Simulation summary

We ran GFN1-xTB (tight binding) on Nb2 Re1 S8 Zr1 (P3m1, #156) (remark: doubtful: it relaxed to a cell whose proportions differ from the given one's by over 8%) and found that its electronic density of states near the Fermi level (within about 0.4 eV) is 0.834 states/eV per atom. We ran mBEEF on gadolinium trihydride (GdH3) (P63/mmc, #194) (+2% biaxial strain parallel to (0001)) and found that its electronic density of states near the Fermi level (within about 0.2 eV) is 0.016 states/eV per atom, its largest local magnetic moment (spin contribution) is 6.846 μ_B, its energy relative to the unstrained structure is 4.963 meV/atom and its ⟨σ∥⟩ (tension positive) is 4.047 GPa. When Cr1 Mg2 N4 Ta1 (P2/m, #10) (+1.5% [100] uniaxial strain) is calculated with HSE, the calculated energy band gap is 1.63 eV. When Ga1 In3 P3 Sb1 (Amm2, #38) is calculated with GGA-PBEsol, the mean atomic volume is 26.1 Å³/atom. We ran BLYP on Sc4CSeS2 (Imma) (Imma order with 46% unlike pairs) and found that its electronic density of states near the Fermi level (within about 0.4 eV) is 0.355 states/eV per atom. When Cd3 S1 Te4 Zn2 (Cm, #8) (at 1 gigapascals) is calculated with GGA-PBEsol, the mean atomic volume is 28.9 Å³/atom. We ran r²SCAN on Al1 In2 P3 (I4/mmm, #139) and found that its electronic density of states near the Fermi level (within about 0.2 eV) is 0.411 states/eV per atom. We ran r²SCAN on Al2 Be8 Co1 Ir1 (P-4m2, #115) (uniaxial [100] strain of +1%, laterally clamped) and found that its hole effective mass (harmonic mean over directions) is 0.291 m_0, its energy relative to the unstrained structure is 1.098 meV/atom and its uniaxial stress σ (positive in tension) is 3.954 GPa. We ran r2SCAN+D3(BJ)-ATM on Ga1 Mg1 Pd6 (P4/mmm, #123) and found that its E_form is -0.46 eV/atom. When Lu2 Nb1 O8 V1 (I-4m2, #119) is calculated with r²SCAN, the hole effective mass (harmonic mean over directions) is 4.881 m_0. When Cd6 Hg1 S7 (R3m, #160) is calculated with r²SCAN, the mean atomic volume is 25.6 Å³/atom. When Cs1 Ir1 O4 Rb2 (I-4m2, #119) is calculated with PBE0, the calculated energy band gap is 2.32 eV. We ran r²SCAN on Pb5 Se4 Te4 Zn3 (Cm, #8) and found that its absorption edge at α = 10 μm⁻¹ is 1.978 eV, its reflectivity at 589 nm is 36.31 %, its index of refraction at 589 nm is 3.910, its k (589 nm) is 0.668, its index of refraction at 193 nm is 1.318 and its k (193 nm) is 1.699. When Cu1 O1 Sc1 Te1 (P4/nmm, #129) is calculated with GGA-PBEsol, the mean atomic volume is 16.3 Å³/atom. When Ca1 Cd1 O1 S1 (P63mc, #186) is calculated with GGA-PBEsol, the density is 4.339 g/cc, the mean nearest-neighbor separation is 2.273 Å, the lattice parameter along the a axis is 3.820 Å, the c-axis length is 12.15 Å and the first-shell ⟨d⟩ at the Cd site is 2.126 Å. When TiMoS4 (P-6m2) (+2% biaxial strain in the (0001) plane) is calculated with GFN1-xTB (tight binding) (remark: doubtful: it relaxed to a cell whose proportions differ from the given one's by over 8%), the energy relative to the unstrained structure is 8.165 meV/atom and the ⟨σ∥⟩ (tension positive) is 3.337 GPa. When Bi1 Ti7 (I4/mmm, #139) is calculated with SCAN (remark: doubtful: it includes the strain energy of another functional's geometry), the E_form is -0.08 eV/atom. When Ag3 Mn1 (P4/mmm, #123) (under +2.4% shear between [110] and [001]) is calculated with GGA-PBEsol, the mean nearest-neighbor separation is 2.826 Å, the minimum first-shell distance around Mn is 2.826 Å and the d_max from Mn to its first coordination shell is 2.875 Å. We ran GGA-PBEsol on Ag3 As2 Cs1 Rb2 (R-3m, #166) (remark: doubtful) and found that its hole effective mass (harmonic mean over directions) is 0.576 m_0. When Mo1 Se2 Te2 Ti1 (C2/m, #12) is calculated with rev-vdW-DF2, the E_form is -0.58 eV/atom. When Al4 Nb1 (I4/m, #87) is calculated with r²SCAN, the mean atomic volume is 16.0 Å³/atom. When Fe2 Ga1 Pd8 (C2/m, #12) is calculated with PET-OMat-S (machine-learned potential) (remark: without LO-TO splitting), the maximum zone-center phonon frequency (no LO-TO splitting) is 236 1/cm. When Hf2Ge (I4/mcm) is calculated with LDA, the electronic density of states near the Fermi level (within about 0.2 eV) is 0.401 states/eV per atom. When Ba2 Nb3 O8 (C2/m, #12) (same cell size and shape as Ba2Ir3O8) is calculated with PBEsol+DMFT, the largest persistent d-electron local moment in the paramagnet is 0.457 μ_B, the largest unscreened (instantaneous) d-shell local moment is 1.484 μ_B and the m*/m_band is 1.520.